Formula, Symmetry, System, Method, Remark, Result
RhNiP, "P-62m, #189", at the r2SCAN equilibrium geometry, r²SCAN, -, "resistivity–mean free path product for transport along a, constant-λ approximation 18.1 ×10⁻¹⁶ Ω m²; c-axis ρ₀λ figure of merit in the constant-mean-free-path approximation 18.4 ×10⁻¹⁶ Ω m²; resistivity times electron mean free path (same λ for all states, from the directional mean of the conductivity) 18.2 ×10⁻¹⁶ Ω m²"
TiCu2P, I41/amd, r2SCAN structure, r²SCAN, -, "resistivity–mean free path product for transport along a, constant-λ approximation 15.1 ×10⁻¹⁶ Ω m²; c-axis ρ₀λ figure of merit in the constant-mean-free-path approximation 23.5 ×10⁻¹⁶ Ω m²; resistivity times electron mean free path (same λ for all states, from the directional mean of the conductivity) 17.1 ×10⁻¹⁶ Ω m²"
Heusler GaTaNi2, -, at the r2SCAN equilibrium geometry, HSE06, the lattice has imaginary phonons at 295 K in one or more functionals, ρ₀λ figure of merit in the constant-mean-free-path approximation 13.5 ×10⁻¹⁶ Ω m²
tetragonal Mo5Si3, "I4/mcm, #140", at the r2SCAN equilibrium geometry, r²SCAN, -, "resistivity–mean free path product for transport along a, constant-λ approximation 15.2 ×10⁻¹⁶ Ω m²; c-axis ρ₀λ figure of merit in the constant-mean-free-path approximation 17.7 ×10⁻¹⁶ Ω m²; resistivity times electron mean free path (same λ for all states, from the directional mean of the conductivity) 15.9 ×10⁻¹⁶ Ω m²"
filled skutterudite Os4BaSb12, -, at the r2SCAN equilibrium geometry, LAK, -, ρ₀λ figure of merit in the constant-mean-free-path approximation 33.1 ×10⁻¹⁶ Ω m²
Y3Ge4, Cmcm, "r2SCAN structure, axes a < b < c", r2SCAN + SOC, -, "resistivity–mean free path product for transport along a, constant-λ approximation 24.6 ×10⁻¹⁶ Ω m²; resistivity–mean free path product for transport along b, constant-λ approximation 39.6 ×10⁻¹⁶ Ω m²; c-axis ρ₀λ figure of merit in the constant-mean-free-path approximation 27.3 ×10⁻¹⁶ Ω m²; resistivity times electron mean free path (same λ for all states, from the directional mean of the conductivity) 29.3 ×10⁻¹⁶ Ω m²"
Ni4YAs2, "P42/mnm, #136", at the r2SCAN equilibrium geometry, LAK, -, "resistivity–mean free path product for transport along a, constant-λ approximation 20.7 ×10⁻¹⁶ Ω m²; c-axis ρ₀λ figure of merit in the constant-mean-free-path approximation 12.2 ×10⁻¹⁶ Ω m²; resistivity times electron mean free path (same λ for all states, from the directional mean of the conductivity) 16.8 ×10⁻¹⁶ Ω m²"
SnHgCa, "P63mc, #186", at the r2SCAN equilibrium geometry, r2SCAN + SOC, -, "resistivity–mean free path product for transport along a, constant-λ approximation 95.2 ×10⁻¹⁶ Ω m²; c-axis ρ₀λ figure of merit in the constant-mean-free-path approximation 193 ×10⁻¹⁶ Ω m²; resistivity times electron mean free path (same λ for all states, from the directional mean of the conductivity) 115 ×10⁻¹⁶ Ω m²"
IrSrP, "P213, #198", at the r2SCAN equilibrium geometry, PBEsol, -, ρ₀λ figure of merit in the constant-mean-free-path approximation 38.5 ×10⁻¹⁶ Ω m²
Cu4Hf3Si4, "Immm, #71", r2SCAN-optimized geometry with lattice parameters a < b < c, r2SCAN + SOC, -, "resistivity–mean free path product for transport along a, constant-λ approximation 22.8 ×10⁻¹⁶ Ω m²; resistivity–mean free path product for transport along b, constant-λ approximation 13.4 ×10⁻¹⁶ Ω m²; c-axis ρ₀λ figure of merit in the constant-mean-free-path approximation 20.6 ×10⁻¹⁶ Ω m²; resistivity times electron mean free path (same λ for all states, from the directional mean of the conductivity) 18.0 ×10⁻¹⁶ Ω m²"
YAu2, I4/mmm, -, PBEsol, not checked against measurements, "resistivity–mean free path product for transport along a, constant-λ approximation 16.3 ×10⁻¹⁶ Ω m²; c-axis ρ₀λ figure of merit in the constant-mean-free-path approximation 14.1 ×10⁻¹⁶ Ω m²; (ρ₀λ)_avg, average over transport directions, constant mean free path 15.5 ×10⁻¹⁶ Ω m²"
CoTaB2, "Pnma, #62", "r²SCAN geometry, b < a < c setting", r2SCAN + SOC, -, "resistivity–mean free path product for transport along a, constant-λ approximation 36.6 ×10⁻¹⁶ Ω m²; resistivity–mean free path product for transport along b, constant-λ approximation 30.3 ×10⁻¹⁶ Ω m²; c-axis ρ₀λ figure of merit in the constant-mean-free-path approximation 29.2 ×10⁻¹⁶ Ω m²; resistivity times electron mean free path (same λ for all states, from the directional mean of the conductivity) 31.7 ×10⁻¹⁶ Ω m²"